Calculated properties

When InSbS4 (No. 10) (uniaxial [010] strain of -0.5%) is calculated with optPBE-vdW, the lowest optical phonon at the zone centre (negative if imaginary) is 66.91 cm⁻¹.
When NiAuSn (No. 139) is calculated with MACE-MPA-0 (machine-learned potential), the lowest optical phonon at the zone centre (negative if imaginary) is 55.90 cm⁻¹.